DFT results

r2SCAN with semicore states predicts that a Zn atom (bonded to 4 O at 1.95 to 2.06 Å) in amorphous gallium-zinc oxide (1:1 Ga:Zn) (pristine, quenched model 6) (remark: such values missed their lab check; a learned potential made the glass) has a nuclear quadrupole coupling constant C_Q of ⁶⁷Zn of 7.9 MHz.
LAK on r2SCAN geometries gives a Zn atom (bonded to 4 O; 3.30 Å from the defect) at interstitial H (charge -1; as a hydroxyl; nearest metals Zn at 2.4 Å, Zn at 2.5 Å, Zn at 2.6 Å, Zn at 2.7 Å and In at 2.8 Å) in non-crystalline In–Ga–Zn oxide with [In]:[Ga]:[Zn] = 1:1:2 (remark: such values missed their lab check; a learned potential made the glass; it may ionize in a larger cell; metals trap two of the electrons, and in HSE06 such forms are almost never as stable as charge +1) a nuclear quadrupole coupling constant C_Q of ⁶⁷Zn of -19.7 MHz.
LAK on r2SCAN geometries predicts that a Zn atom (bonded to 3 O and 1 H; to 4 O without the defect; 1.66 Å from the defect) at an O vacancy holding one H (charge +1; as H on metal; the missing O was bonded to 1 In and 2 Zn; nearest metals Zn at 1.7 Å, Zn at 1.7 Å, Zn at 2.8 Å, In at 3.0 Å and In at 3.3 Å) in non-crystalline In–Ga–Zn oxide with [In]:[Ga]:[Zn] = 1:1:4 (remark: such values missed their lab check; a learned potential made the glass; includes a lasting rearrangement of the glass; the sign means little, as η is near 1) has a nuclear quadrupole coupling constant C_Q of ⁶⁷Zn of -11.8 MHz.
HSE06 on r2SCAN geometries predicts that a Zn atom (bonded to 4 O; 3.72 Å from the defect) at an O vacancy with one H 4.0 Å away (charge -1; as H on metal; the missing O was bonded to 2 In and 1 Ga; the metals nearest to the vacant site are Zn at 1.7 Å, In at 2.0 Å, In at 2.5 Å, Zn at 3.0 Å and Ga at 3.5 Å) in a-InGaZnO4 cooled at a rate of 270 × 10¹² K/s (remark: such values missed their lab check; a learned potential made the glass; it may ionize in a larger cell; metals trap two of the electrons, and in HSE06 such forms are almost never as stable as charge +1) has a nuclear quadrupole coupling constant C_Q of ⁶⁷Zn of -20.0 MHz.
LAK on r2SCAN geometries predicts that a Zn atom (neighbours O at 2.01, 2.01 and 2.04 Å; H at 1.68 Å; nearest metal Zn at 2.79 Å; 1.68 Å from the defect) at an O vacancy holding one H (charge +1; as H on metal; the missing O was bonded to 2 In and 2 Zn; nearest metals Zn at 1.9 Å, In at 2.1 Å, Zn at 2.6 Å, In at 3.0 Å and In at 3.6 Å) in amorphous indium-zinc oxide (1:1 In:Zn) (remark: such values missed their lab check; a learned potential made the glass) has a nuclear quadrupole coupling constant C_Q of ⁶⁷Zn of -11.9 MHz and an electric field gradient asymmetry parameter of 0.61.
r2SCAN meta-GGA gives a Zn atom (bonded to 4 O; 2.51 Å from the defect) at an O vacancy (charge +2; the missing O was bonded to 4 Zn; nearest metals Zn at 1.9 Å, Zn at 2.2 Å, Zn at 2.5 Å, Zn at 2.5 Å and Zn at 3.3 Å) in amorphous In-Zn oxide (In:Zn = 1:5) (remark: such values missed their lab check; a learned potential made the glass) a nuclear quadrupole coupling constant C_Q of ⁶⁷Zn of -16.2 MHz and an electric field gradient asymmetry parameter of 0.71.
HSE06 on r2SCAN geometries predicts that a Zn atom (with a share of the trapped electrons; neighbours O at 2.05, 2.11, 2.11 and 2.33 Å; nearest metal Ga at 2.41 Å; 5.27 Å from the defect) at interstitial H (charge -1; as a hydroxyl; nearest metals Ga at 2.3 Å, In at 2.6 Å, In at 2.8 Å, In at 2.8 Å and Ga at 3.0 Å) in non-crystalline In–Ga–Zn oxide with [In]:[Ga]:[Zn] = 3:1:2 (remark: such values missed their lab check; a learned potential made the glass; it may ionize in a larger cell; metals trap two of the electrons, and in HSE06 such forms are almost never as stable as charge +1) has a nuclear quadrupole coupling constant C_Q of ⁶⁷Zn of -12.3 MHz and an electric field gradient asymmetry parameter of 0.41.
r2SCAN with semicore states predicts that a Zn atom (bonded to 4 O at 1.97 to 2.01 Å) in non-crystalline In–Ga–Zn oxide with [In]:[Ga]:[Zn] = 5:1:6 (pristine, quenched model 6) (remark: such values missed their lab check; a learned potential made the glass) has a nuclear quadrupole coupling constant C_Q of ⁶⁷Zn of 16.2 MHz.
LAK on r2SCAN geometries gives a Zn atom (bonded to 4 O; 2.46 Å from the defect) at an O vacancy with one H 3.0 Å away (charge -1; as H on metal; the missing O was bonded to 1 In and 3 Zn; the metals nearest to the vacant site are Zn at 1.4 Å, Zn at 1.5 Å, In at 2.1 Å, Zn at 2.5 Å and Zn at 3.2 Å) in amorphous In-Zn oxide (In:Zn = 1:3) (remark: such values missed their lab check; a learned potential made the glass; it may ionize in a larger cell; metals trap two of the electrons, and in HSE06 such forms are almost never as stable as charge +1; the sign means little, as η is near 1) a nuclear quadrupole coupling constant C_Q of ⁶⁷Zn of -24.0 MHz.
HSE06 on r2SCAN geometries gives a Zn atom (bonded to 4 O; 3.95 Å from the defect) at an O vacancy (charge 0; the missing O was bonded to 1 In, 2 Ga and 1 Zn; nearest metals In at 1.6 Å, Ga at 2.0 Å, Zn at 2.1 Å, Ga at 2.2 Å and Zn at 3.6 Å) in non-crystalline In–Ga–Zn oxide with [In]:[Ga]:[Zn] = 1:3:2 (remark: such values missed their lab check; a learned potential made the glass) a nuclear quadrupole coupling constant C_Q of ⁶⁷Zn of 40.8 MHz.
r2SCAN meta-GGA predicts that a Zn atom (bonded to 5 O; 3.68 Å from the defect) at interstitial H (charge +1; as a hydroxyl; nearest metals Ga at 2.4 Å, Ga at 2.5 Å, Ga at 2.5 Å, Zn at 3.0 Å and Ga at 3.1 Å) in amorphous Ga-Zn oxide (Ga:Zn = 5:1) (remark: such values missed their lab check; a learned potential made the glass) has a nuclear quadrupole coupling constant C_Q of ⁶⁷Zn of 16.1 MHz and an electric field gradient asymmetry parameter of 0.36.
r2SCAN with semicore states predicts that a Zn atom (bonded to 5 O at 1.99 to 2.08 Å) in non-crystalline In–Ga–Zn oxide with [In]:[Ga]:[Zn] = 1:4:1 (pristine, quenched model 5) (remark: such values missed their lab check; a learned potential made the glass) has a nuclear quadrupole coupling constant C_Q of ⁶⁷Zn of 17.9 MHz.
LAK on r2SCAN geometries predicts that a Zn atom (bonded to 4 O; 2.55 Å from the defect) at interstitial H (charge +1; as a hydroxyl; nearest metals Zn at 2.5 Å, Ga at 2.5 Å, Zn at 2.5 Å, Zn at 2.6 Å and Zn at 2.7 Å) in amorphous gallium-zinc oxide (1:5 Ga:Zn) (remark: such values missed their lab check; a learned potential made the glass) has a nuclear quadrupole coupling constant C_Q of ⁶⁷Zn of 24.5 MHz.
r2SCAN meta-GGA predicts that a Zn atom (bonded to 4 O; to 5 O without the defect; 2.50 Å from the defect) at an O vacancy (charge 0; the missing O was bonded to 3 In and 2 Zn; nearest metals In at 1.5 Å, In at 2.3 Å, In at 2.4 Å, Zn at 2.4 Å and Zn at 2.5 Å) in amorphous In-Ga-Zn oxide (In:Ga:Zn = 4:1:1) (remark: such values missed their lab check; a learned potential made the glass) has a nuclear quadrupole coupling constant C_Q of ⁶⁷Zn of 16.1 MHz and an electric field gradient asymmetry parameter of 0.39.
LAK on r2SCAN geometries predicts that a Zn atom (bonded to 4 O at 1.93 to 2.03 Å) in amorphous In-Zn oxide (In:Zn = 1:2) (defect-free, quenched sample 7) (remark: such values missed their lab check; a learned potential made the glass; the sign means little, as η is near 1) has a nuclear quadrupole coupling constant C_Q of ⁶⁷Zn of 17.0 MHz.
HSE06 on r2SCAN geometries predicts that a Zn atom (bonded to 4 O; 2.75 Å from the defect) at an O vacancy holding one H (charge -1; as H on metal; the missing O was bonded to 3 In; nearest metals In at 1.7 Å, In at 2.0 Å, In at 2.3 Å, In at 2.9 Å and Zn at 3.4 Å) in amorphous indium-zinc oxide (5:1 In:Zn) (remark: such values missed their lab check; a learned potential made the glass; the structure isn't a minimum in HSE06; it may ionize in a larger cell; metals trap two of the electrons, and in HSE06 such forms are almost never as stable as charge +1) has a nuclear quadrupole coupling constant C_Q of ⁶⁷Zn of -19.0 MHz.